amorphous Ga-Zn-O with Ga:Zn = 2:1, Zn atom (bonded to 4 O at 1.89 to 1.98 Å), quenched sample no. 6, free of defects
functional: r2SCAN with semicore states
remark: such values missed their lab check; a learned potential made the glass
⁶⁷Zn quadrupolar coupling constant C_Q: 20.4 MHz

amorphous 1:1:2 indium-gallium-zinc oxide, Zn atom (bonded to 4 O; to 5 O without the defect; 2.33 Å from the defect) at an O vacancy (charge +2; the missing O was bonded to 1 Ga and 3 Zn; nearest metals Zn at 2.1 Å, Zn at 2.3 Å, Ga at 2.9 Å, Zn at 2.9 Å and Zn at 3.4 Å)
functional: HSE06 on r2SCAN geometries
remark: such values missed their lab check; a learned potential made the glass
⁶⁷Zn quadrupolar coupling constant C_Q: -17.0 MHz

amorphous In-Zn-O with In:Zn = 1:2, Zn atom (bonded to 4 O at 1.95 to 2.01 Å), quenched sample no. 5, free of defects
functional: LAK on r2SCAN geometries
remark: such values missed their lab check; a learned potential made the glass
⁶⁷Zn quadrupolar coupling constant C_Q: 7.3 MHz

amorphous Ga-Zn-O with Ga:Zn = 1:5, Zn atom (bonded to 4 O; 2.69 Å from the defect) at interstitial H (charge -1; as a hydroxyl; nearest metals Zn at 2.4 Å, Zn at 2.6 Å, Zn at 2.7 Å, Zn at 2.7 Å and Zn at 2.7 Å)
functional: r²SCAN
remark: such values missed their lab check; a learned potential made the glass; metals trap two of the electrons, and in HSE06 such forms are almost never as stable as charge +1; includes a lasting rearrangement of the glass; the sign means little, as η is near 1
⁶⁷Zn quadrupolar coupling constant C_Q: 29.9 MHz
quadrupolar asymmetry parameter η_Q: 0.95

amorphous In-Ga-Zn oxide (In:Ga:Zn = 2:1:3), Zn atom (bonded to 4 O; 3.64 Å from the defect) at interstitial H (charge -1; as a hydroxyl; nearest metals Zn at 2.4 Å, Ga at 2.4 Å, In at 2.6 Å, In at 2.8 Å and Zn at 3.0 Å)
functional: HSE06 on r2SCAN geometries
remark: such values missed their lab check; a learned potential made the glass; metals trap two of the electrons, and in HSE06 such forms are almost never as stable as charge +1; the sign means little, as η is near 1
⁶⁷Zn quadrupolar coupling constant C_Q: -21.0 MHz

amorphous Ga-Zn-O with Ga:Zn = 1:2, Zn atom (bonded to 4 O; 3.92 Å from the defect) at an O vacancy (charge 0; the missing O was bonded to 1 Ga and 3 Zn; nearest metals Zn at 1.4 Å, Ga at 1.7 Å, Zn at 2.5 Å, Zn at 2.7 Å and Zn at 2.8 Å)
functional: r²SCAN
remark: such values missed their lab check; a learned potential made the glass
⁶⁷Zn quadrupolar coupling constant C_Q: 30.1 MHz
quadrupolar asymmetry parameter η_Q: 0.52

amorphous In-Ga-Zn oxide (In:Ga:Zn = 5:1:6), Zn atom (bonded to 4 O at 1.90 to 1.99 Å), defect-free, quenched sample 6
functional: r2SCAN with semicore states
remark: such values missed their lab check; a learned potential made the glass
⁶⁷Zn quadrupolar coupling constant C_Q: 21.9 MHz

amorphous 1:3:2 indium-gallium-zinc oxide, Zn atom (bonded to 4 O and 1 H; to 5 O without the defect; 1.96 Å from the defect) at interstitial H (charge -1; as H on metal; nearest metals In at 1.9 Å, Ga at 1.9 Å, Zn at 2.0 Å, Ga at 3.1 Å and Ga at 3.3 Å)
functional: HSE06 on r2SCAN geometries
remark: such values missed their lab check; a learned potential made the glass; usually not the lowest form at this charge
⁶⁷Zn quadrupolar coupling constant C_Q: 18.8 MHz